Simulation summary

TiNi14Al (P4/mmm); r²SCAN; volume 10.9 Å³ per atom
GdSn2 (Cmcm); r²SCAN; sizes of spin moments (with spin-orbit coupling, Gd) 7.14 μB
Zr2Ta4Ga3C3 (C2/c); r²SCAN; energy of formation -0.72 eV per atom
HfZr4TiSi4 (P4/m); r²SCAN; mean Bader basin volume (Hf) 17.7 Å³; mean Bader basin volume (Zr) 15.6 Å³; mean Bader basin volume (Ti) 14.2 Å³; mean Bader basin volume (Si) 21.8 Å³
Re2Co21B6 (Fm-3m); r²SCAN; magnetisation 0.99 T; spin polarisation at Fermi level -56 %
Sr5(BO3)3F (Pnma); r2SCAN with spin–orbit coupling; r2SCAN gap with the coupling 4.88 eV
LiCoN (Pnma); r²SCAN; nearest neighbours (Co–N) 1.84 Å; nearest neighbours (Li–N) 2.02 Å
dibarium silicate (Pnma); r²SCAN; hole mass (along b) 1.1 m_e; hole mass (along c) 3.6 m_e; hole mass (along a) 6.2 m_e
Ta2IrPd6 (C2/m); r²SCAN; reflectance (450 nm) 56 %; reflectance (550 nm) 55 %; reflectance (633 nm) 57 %; reflectance (650 nm) 57 %
Sc2Bi (P4/nmm); r²SCAN; states at the Fermi level per eV per atom of its element (Sc 3d) 0.86; states at the Fermi level per eV per atom of its element (Bi 6s) 0.004; states at the Fermi level per eV per atom of its element (Bi 6p) 0.055
ordered Hf4.5Ti0.5In (P4/mmm); r²SCAN; mean Bader charge (Hf) 0.22 e; mean Bader charge (Ti) 0.66 e; mean Bader charge (In) -1.32 e
Sc4Rh2InGa (R-3m); r²SCAN; states at the Fermi level per eV per atom of its element (Sc 3d) 0.49; states at the Fermi level per eV per atom of its element (Rh 4d) 0.50; states at the Fermi level per eV per atom of its element (In 5s) 0.048; states at the Fermi level per eV per atom of its element (In 5p) 0.32; states at the Fermi level per eV per atom of its element (Ga 4s) 0.035; states at the Fermi level per eV per atom of its element (Ga 4p) 0.40
Mg14NbZn (P-6m2); r²SCAN; mean Bader basin volume (Mg) 15.4 Å³; mean Bader basin volume (Nb) 81.2 Å³; mean Bader basin volume (Zn) 41.4 Å³
Rb2Tl2Te3 (C2/m); r2SCAN+rVV10; mean Bader basin volume (Rb) 30.6 Å³; mean Bader basin volume (Tl) 33.3 Å³; mean Bader basin volume (Te) 51.3 Å³
HfTa3Ni2 (Fmm2); r²SCAN; bulk modulus 206 GPa
PuPt2 (Fd-3m); r²SCAN; states at the Fermi level 0.90 per eV per atom
C12H10BrCuN6 (P-1); r2SCAN+rVV10; mean Bader charge (Cu) 0.73 e; mean Bader charge (C) 0.35 e; mean Bader charge (N) -0.97 e; mean Bader charge (H) 0.16 e; mean Bader charge (Br) -0.70 e
MnTa2S6 (P-1); r2SCAN+rVV10; elastic constant (C44) 27.5 GPa; elastic constant (C55) 24.6 GPa; elastic constant (C66) 14.0 GPa; elastic constant (C14) -7.5 GPa; elastic constant (C15) 1.1 GPa; elastic constant (C16) -1.1 GPa
KCu2AsS3 (P-1); r2SCAN with spin–orbit coupling; valence spin splitting 0.00 meV; valence spin splitting coefficient α 0.00 eV Å; conduction spin splitting 0.00 meV; conduction spin splitting coefficient α 0.00 eV Å
Rb2SnTe2S (P-1), recoil-free γ-ray resonance absorption by tin-119; r2SCAN+rVV10; isomer shift against CaSnO3 or SnO2 (Sn) 1.58 mm/s; quadrupole splitting (Sn) 1.06 mm/s; field gradient Vzz (Sn) -11.2 ×10²¹ V/m²; field gradient's asymmetry (Sn) 0.97
olivine lithium iron(II) phosphate; r2SCAN+U; field gradient Vzz (P) -1.68 ×10²¹ V/m²; field gradient's asymmetry (P) 0.59
RbNb3O8 (Pmmn); r²SCAN; electron density of states mass 2.6 m_e; effective density of conduction states at 300 K 1e+20 per cm³; distance to the next conduction band 0.01 eV; hole mass 7.3 m_e; hole density of states mass 11 m_e; effective density of valence states at 300 K 8.5e+20 per cm³
NaCd2MoF8 (Cmmm); r2SCAN+U; field gradient Vzz (Na) -1.61 ×10²¹ V/m²; field gradient's asymmetry (Na) 0.69; quadrupole coupling size (Na) 4.04 MHz; highest NQR line (Na) 2.17 MHz; field gradient Vzz (Cd) -4.00 ×10²¹ V/m²; field gradient's asymmetry (Cd) 0.99
Sr2MgGa4Ge3 (P-4m2); r²SCAN; states at the Fermi level per eV per atom of its element (Sr 4d) 0.43; states at the Fermi level per eV per atom of its element (Ga 4s) 0.16; states at the Fermi level per eV per atom of its element (Ga 4p) 0.29; states at the Fermi level per eV per atom of its element (Ge 4s) 0.15; states at the Fermi level per eV per atom of its element (Ge 4p) 0.29